BaTeO3 (space group P21/m), (011) surface, ending in Te over O, from the bulk band edges | r2SCAN | E_vac − E_VBM 5.42 eV
Ba2Ge2Te5 (100) surface (space group Pna2_1), outermost layer Te, subsurface Ge and Te, from the bulk band edges | r2SCAN+rVV10 | E_vac − E_VBM 5.04 eV
SrCuF4 (space group I4/mcm), (112) surface, ending in F over 2 F, F and Sr2Cu2, from the bulk band edges | HSE06 | E_vac − E_VBM 8.84 eV
RuTiBaO6 (0001) surface (space group P312), outermost layer half a layer of Ba, subsurface 3 O, from the bulk band edges | HSE06 | E_vac − E_VBM 4.65 eV
C12H24INaO6 (01-12) surface (space group R-3), outermost layer H, subsurface H, H (out of HC), HC2O (out of H2C2O), O, H, HC (out of H3C) and H, from the bulk band edges | r2SCAN+rVV10 | E_vac − E_VBM 4.94 eV
MgCaBaF6 (10-11) surface (space group P-31c), outermost layer F, subsurface F and Mg, from the bulk band edges | r2SCAN | E_vac − E_VBM 8.71 eV
NiNaK2F6 (110) surface (space group I4/mmm), outermost layer F, subsurface 2 K, from the bulk band edges | r2SCAN+U | E_vac − E_VBM 6.29 eV
RuNiHf2Sb2 (001) surface (space group I-42d), outermost layer NiRu, subsurface Hf2Sb2, from the bulk band edges | r2SCAN | E_vac − E_VBM 4.06 eV
C12H8Hg2I4N6 (111) surface (space group P-1), outermost layer I (out of C2N2I), subsurface I, Hg, 2 H, H, C2N2 (out of C2N2I) and CN, from the bulk band edges | r2SCAN+rVV10 | E_vac − E_VBM 6.71 eV
MgCaOS (100) surface (space group Pca2_1), outermost layer Mg, subsurface O, from the bulk band edges | r2SCAN | E_vac − E_VBM 5.17 eV
AlLiNa2F6 (001) surface (space group P2_1/c), outermost layer 2 F, subsurface LiAl, from the bulk band edges | HSE06 | E_vac − E_VBM 10.21 eV
C10H18O4Sn2 (011) surface (space group P-1), outermost layer 2 H, subsurface H (out of H2C2O), C (out of H2C2), C (out of H2C), half a layer of H, SnH2, half a layer of H, H, 2 H (out of H2C), H2C (out of H2C2), HC2O (out of H2C2O), H and HO, from the bulk band edges | HSE06 | E_vac − E_VBM 5.52 eV
VMg4N4 (010) surface (space group P-1), outermost layer Mg, subsurface Mg and 2 N, from the bulk band edges | HSE06 | E_vac − E_VBM 4.53 eV
Ba4Hf3TiO12 (space group Amm2), (100) surface, ending in HfO2 over BaO, HfO2, BaO and HfO2, from the bulk band edges | HSE06 | E_vac − E_VBM 6.46 eV
Ba3Fe2O5Te (space group P4/mmm), (001) surface, ending in half a plane of Te over Ba, from the bulk band edges | HSE06 | E_vac − E_VBM 5.94 eV
zinc monoxide (10-10) surface (space group P6_3mc), outermost layer ZnO, subsurface ZnO, from the bulk band edges | HSE06 | E_vac − E_VBM 6.91 eV [experimental value: ZnO (zincite, P63mc): ionisation energy = 7.8 eV (film, nanostructure, nanocrystalline coating, surface not cleaned in vacuum, XPS valence band edge)]
HfBaSi3O9 (0001) surface (space group P-6c2), outermost layer half a layer of BaHf, subsurface 3 O, from the bulk band edges | r2SCAN | E_vac − E_VBM 3.74 eV
IrPr2NaO6 (001) surface (space group P2_1/c), outermost layer PrO, subsurface PrO, from the bulk band edges | HSE06 (remark: 4f levels left out) | E_vac − E_VBM 4.11 eV
CdCu2SiSe2S2 (201) surface (space group C2), outermost layer S, subsurface Si, from the bulk band edges | r2SCAN | E_vac − E_VBM 5.36 eV
hafnium triselenide (130) surface (space group Cmcm), outermost layer Se, subsurface Se and HfSe, from the bulk band edges | HSE06 | E_vac − E_VBM 5.53 eV
tin oxalate (10-1) surface (space group C2/c), outermost layer O, subsurface O and C, from the bulk band edges | r2SCAN+rVV10 | E_vac − E_VBM 7.09 eV
Pb9O4Br10 (001) surface (space group P4/n), outermost layer Br (out of 5 Br), subsurface half a layer of Br, 4 Br (out of 5 Br) and 4 Pb, from the bulk band edges | r2SCAN+rVV10 | E_vac − E_VBM 6.93 eV
ZnBaAsF (101) surface (space group P4/nmm), outermost layer As, subsurface ZnF, from the bulk band edges | r2SCAN | E_vac − E_VBM 4.20 eV
BaO6 (22-1) surface (space group C2/c), outermost layer O, subsurface half a layer of O, 2 O, half a layer of O and BaO, from the bulk band edges | r2SCAN | E_vac − E_VBM 4.95 eV